1. BaAgAsS3 (P213): r²SCAN net spin moment 0.0 μ_B/atom
2. Cs2PbHf2O6 (P21/c): r²SCAN net spin moment 0.0 μ_B/atom